First-principles data

hydroxylated bixbyite In2O3(111), with 3.4 bridging OH per nm², surface In atom (bonded to 5 O; 1.5 Å below the adsorbate-free surface's top heavy atom) beside the adsorbed product of the step O-H* + Ta(NMe2)5 → O-Ta(NMe2)4* + HNMe2, coverage 0.56 per nm²
functional: r2SCAN ΔSCF on r2SCAN+rVV10 geometries
remark: its lab check passed, but had no case like this; the product may have lower forms
In 3d5/2 binding energy shift relative to the substrate peak: 0.42 eV
initial-state component of the In 3d5/2 binding energy shift with respect to the substrate line: 0.42 eV
In 3d5/2 final-state shift vs. the substrate line: 0.00 eV